First-principles data

Task: estimate the DFT (r2SCAN) result for LaMnSe₃ (Pnma).
Answer: modulus of rigidity (G) 29.3 GPa, Young's modulus (Y) 77.1 GPa, Poisson's ratio 0.32, volumetric mass density 6.16 g cm⁻³, hydrostatic bulk modulus 70.1 GPa and universal anisotropic index 0.08